Measurements on undoped SrO (Fm-3m) find a band gap of 5.8 eV.
Task: estimate the DFT-PBEsol result for Ir substituting for Sr in rock-salt SrO in Fm-3m (1 in 27) (remark: doubtful).
Answer: theoretical maximum gap around the Fermi energy 1.042 eV

Q: What does DFT (LDA) give for a neutral zinc-on-tantalum antisite defect (Zn_{Ta}) in TaCu2Zn3 in P4/mmm, no. 123 (relative to the pure elements, supercell of 24 atoms) (remark: doubtful: it includes the strain energy of another functional's geometry)?
A: The defect formation energy is 0.66 eV.

Task: estimate the DFT (r2SCAN) result for the (11-20) surface of BaPdCuSi in R3m (4.2 Å film).
Answer: WF 2.83 eV

Task: estimate the hybrid DFT (HSE06) result for a (100)-oriented HgZn2Te3 surface in I-4m2, no. 119 (6.6 Å thin film).
Answer: theoretical E_gap 2.02 eV

Task: estimate the DFT-PBEsol result for a (010)-oriented Ti3Ge surface in Cmcm, no. 63 (9.1 Å thin film).
Answer: WF 4.53 eV

Q: What does HISS give for a neutral molybdenum vacancy (V_{Mo}) (next to 4 Al, 9 Mo and 1 Ti) in TiMo5Al2 in R-3m, no. 166 (32-atom supercell)?
A: The electronic density of states near the Fermi level (within about 0.4 eV) is 0.536 states/eV per atom.

Task: estimate the PET-MAD-S 1.6 (machine-learned potential) result for a (10-10)-oriented CaCu2Ge surface in P63/mmc, no. 194 (7.1 Å thin film).
Answer: surface formation energy 1.32 J/m2

Task: estimate the DFT-PBEsol result for a neutral Au-on-Rh antisite in RhAu2Bi4 in C2/m (28-atom cell).
Answer: electronic density of states near the Fermi level (within about 0.4 eV) 0.467 states/eV per atom

Q: What does vdW-DF-C09 give for Rh5Cu in C2/m, no. 12 (remark: doubtful: it includes the strain energy of another functional's geometry)?
A: The E_f is 0.07 eV/atom.

Q: What does DFT-PBEsol give for a neutral indium vacancy (V_{In}) in L12 Sc3In (32-atom supercell)?
A: The mean outward NN displacement Δr around the defect is 0.023 angstrom and the max. displacement of host atoms is 0.023 angstrom.

Task: estimate the r2SCAN+D3(BJ) result for an iodine substitutional on tellurium (I_{Te}) (site 2 of 3) in ordered PtS0.5Se0.75Te0.75 in Pm, no. 6 (I doping level: 8.33%).
Answer: electronic density of states near the Fermi level (within about 0.4 eV) 0.286 states/eV per atom

Task: estimate the hybrid DFT (HSE06) result for Zr2TaC2N in P3m1.
Answer: electronic density of states near the Fermi level (within about 0.4 eV) 0.227 states/eV per atom

Q: What does mTASK give for a neutral Pb vacancy (site 2 of 2) in Mg2Pb3S5 in C2/m (40-atom cell)?
A: The theoretical maximum gap around the Fermi energy is 1.389 eV and the theoretical energy of the lowest unoccupied state relative to the highest occupied state is 0.000 eV.

Q: What does r2SCAN+SOC give for N substituting for C (next to 3 Ta and 3 Ti) in Ti2TaAlC2 in P-3m1 (1 in 16) (remark: doubtful)?
A: The ΔE_sub is -1.19 eV.

Task: estimate the DFT (r2SCAN) result for a zirconium substitutional on niobium (Zr_{Nb}) (12-fold site) in Nb5Se4 in I4/m, no. 87 (1 of 15 replaced).
Answer: ΔE_sub -0.33 eV

Q: What does DFT-PBEsol give for Sn2PbGe2STe4 in P1, no. 1?
A: The effective mass of electrons is 0.21 mₑ.